formula, space group, case, theory, quadrupole coupling eQVzz/h of ⁶⁹Ga [MHz], net spin on the atom (in its Voronoi cell) [electrons]
wurtzite GaN, P63mc, "indium at the gallium position complexed with iron at the gallium position (InGa–FeGa), charge +1, spin 2, about Cs symmetry, nucleus: Ga with 4 N at 1.94 to 1.98 Å, 3.17 Å from the atom with the most spin, mean of 2 alike", DD-PBE0 on HSE06 geometries, 11.4, 0.010